{"formula": "tetragonal BaSr2MgO", "sg": "P4/mmm", "xc": "LDA", "volume per atom [Å³ per atom]": 29.1}
{"formula": "orthorhombic HfIrCu", "sg": "Cmcm", "xc": "r2SCAN+rVV10", "volume per atom [Å³ per atom]": 15.9}